First-principles data

A free-standing (100) slab, 0.66 nm thick, of cobalt monosilicide (space group P2₁3, #198) (12-atomic-layer slab, both sides Co/Si-terminated and cleaved 0.87 Å above the next Co/Si plane, top side covered by an ordered H overlayer (5.2 atoms nm⁻²), at 300 K, current parallel to the more conductive in-plane <100> axis) was studied in PBEsol on rescaled r2SCAN geometries (remark: not checked against measurements), where its G_ball/W (ΔEF = -0.2 eV) equals 2.11 G₀/nm, its G_ball/W (ΔEF = -0.1 eV) equals 2.92 G₀/nm, its G_ball/W (ΔEF = +0.1 eV) equals 3.93 G₀/nm and its G_ball/W (ΔEF = +0.2 eV) equals 2.87 G₀/nm.

A free-standing 0.67 nm thick (110) film of W (space group Im-3m) (3 atomic layers, with 7 Cl atoms/nm² adsorbed in an ordered layer on the top face, 300 K, current along [1-1-1]) was studied in DFT-r2SCAN (remark: not checked against measurements; the adsorbed atoms are so close that they probably repel and overlap), where its ballistic conductance per unit width G/W equals 8.92 G₀/nm, its ballistic conductance per unit cross-sectional area equals 1.03 ×10¹⁵ S/m², its area-normalized ballistic conductance relative to bulk equals 1.23, its conductivity relative to bulk at the same constant relaxation time equals 0.717 and its ballistic conductance relative to the clean film along the same crystal direction equals 0.764.

A free-standing (100) slab, 1.2 nm thick, of aluminium (space group Fm-3m, #225) (number of atomic layers: 6, T: 300 K, transport axis: [001]) was studied in RPBE on rescaled r2SCAN geometries (remark: not checked against measurements), where its G_ball/W (ΔEF = -0.2 eV) equals 21.0 G₀/nm, its G_ball/W (ΔEF = -0.1 eV) equals 21.7 G₀/nm, its G_ball/W (ΔEF = +0.1 eV) equals 23.2 G₀/nm and its G_ball/W (ΔEF = +0.2 eV) equals 23.7 G₀/nm.

Within PBEsol + non-self-consistent spin-orbit coupling on rescaled r2SCAN geometries, a free-standing (111) slab, 1.42 nm thick, of metallic silver (space group Fm-3m, #225) (number of atomic layers: 6, T: 300 K, transport axis: [1-21]) (remark: not checked against measurements) is found to have a G_ball/W (ΔEF = -0.2 eV) of 15.5 G₀/nm, a G_ball/W (ΔEF = -0.1 eV) of 15.4 G₀/nm, a G_ball/W (ΔEF = +0.1 eV) of 15.9 G₀/nm and a G_ball/W (ΔEF = +0.2 eV) of 16.3 G₀/nm.

A free-standing 0.51 nm thick (10-10) film of TaN (space group P-6m2) (4 atomic layers, unlike faces with the top one Ta-terminated, 300 K, current along [1-210]) was studied in DFT-r2SCAN (remark: not checked against measurements; a lower magnetic state may have been missed), where its G_ball/W (ΔEF = -0.2 eV) equals 6.23 G₀/nm, its G_ball/W (ΔEF = -0.1 eV) equals 5.61 G₀/nm, its G_ball/W (ΔEF = +0.1 eV) equals 5.10 G₀/nm and its G_ball/W (ΔEF = +0.2 eV) equals 5.47 G₀/nm.

A free-standing (100) slab, 0.77 nm thick, of nickel monosilicide (space group Pnma, #62) (12-atomic-layer slab, both surfaces Si-terminated, unrelaxed spacing of 0.87 Å to the subsurface Ni layer, ordered F adlayer (5.4 atoms/nm²) on the top surface, T = 300 K, transport along [010]) was studied in DFT-r2SCAN (remark: not checked against measurements), where its G_ball/W (ΔEF = -0.2 eV) equals 6.96 G₀/nm, its G_ball/W (ΔEF = -0.1 eV) equals 6.34 G₀/nm, its G_ball/W (ΔEF = +0.1 eV) equals 5.36 G₀/nm and its G_ball/W (ΔEF = +0.2 eV) equals 4.90 G₀/nm.

Within DFT-r2SCAN, a free-standing (0001) slab, 0.48 nm thick, of molybdenum monophosphide (space group P-6m2, #187) (conduction along [11-20] at 300 K, 3 layers of atoms, each face ending in phosphorus) (remark: not checked against measurements; a lower magnetic state may have been missed) is found to have a ballistic conductance per unit width G/W of 7.88 G₀/nm, a ballistic conductance per unit cross-sectional area of 1.28 ×10¹⁵ S/m², an area-normalized ballistic conductance relative to bulk of 2.13 and a conductivity relative to bulk at the same constant relaxation time of 1.25.

Within RPBE on rescaled r2SCAN geometries, a free-standing (0001) slab, 1.51 nm thick, of osmium (space group P6₃/mmc, #194) (number of atomic layers: 7, T: 300 K, transport axis: [11-20]) (remark: not checked against measurements) is found to have a ballistic conductance per unit width G/W of 26.6 G₀/nm, a ballistic conductance per unit cross-sectional area of 1.35 ×10¹⁵ S/m², an area-normalized ballistic conductance relative to bulk of 1.16 and a conductivity relative to bulk at the same constant relaxation time of 1.01.

A free-standing (110) slab, 0.64 nm thick, of AlIr (space group Pm-3m, #221) (number of atomic layers: 3, T: 300 K, transport axis: [001]) was studied in PBEsol on rescaled r2SCAN geometries (remark: not checked against measurements), where its G_ball/W (ΔEF = -0.2 eV) equals 8.73 G₀/nm, its G_ball/W (ΔEF = -0.1 eV) equals 8.99 G₀/nm, its G_ball/W (ΔEF = +0.1 eV) equals 8.44 G₀/nm and its G_ball/W (ΔEF = +0.2 eV) equals 7.96 G₀/nm.

Within PBEsol on rescaled r2SCAN geometries, a free-standing (111) slab, 0.48 nm thick, of gold (space group Fm-3m, #225) (number of atomic layers: 2, T: 300 K, transport axis: [1-21]) (remark: not checked against measurements) is found to have a ballistic conductance per unit width G/W of 5.72 G₀/nm, a ballistic conductance per unit cross-sectional area of 0.940 ×10¹⁵ S/m², an area-normalized ballistic conductance relative to bulk of 1.06 and a conductivity relative to bulk at the same constant relaxation time of 1.06.

A free-standing 2.95 nm thick (110) film of RuAl (space group Pm-3m) (14 atomic layers, with 7.9 N atoms/nm² adsorbed in an ordered layer on the top face, 300 K, current along [001]) was studied in PBEsol on rescaled r2SCAN geometries (remark: not checked against measurements; functionals differ widely on its moments), where its ballistic conductance per unit width G/W equals 42.0 G₀/nm, its ballistic conductance per unit cross-sectional area equals 1.10 ×10¹⁵ S/m², its area-normalized ballistic conductance relative to bulk equals 0.862, its conductivity relative to bulk at the same constant relaxation time equals 0.648 and its ballistic conductance relative to the clean film along the same crystal direction equals 0.920.

Within RPBE on rescaled r2SCAN geometries, a free-standing (110) slab, 0.67 nm thick, of molybdenum (space group Im-3m, #229) (number of atomic layers: 3, T: 300 K, transport axis: [1-1-1]) (remark: not checked against measurements) is found to have a G_ball/W (ΔEF = -0.2 eV) of 14.9 G₀/nm, a G_ball/W (ΔEF = -0.1 eV) of 14.0 G₀/nm, a G_ball/W (ΔEF = +0.1 eV) of 14.2 G₀/nm and a G_ball/W (ΔEF = +0.2 eV) of 14.3 G₀/nm.